Simulation summary

| Crystal | Space group | Theory | Volume per atom [Å³ per atom] |
|---|---|---|---|
| TiSnSi2O8 | P3m1 | MACE-MPA-0 (machine-learned potential) | 21.8 |
| ScInN2 | C2 | PET-OMat-S+D3(BJ) (machine-learned potential) | 12.0 |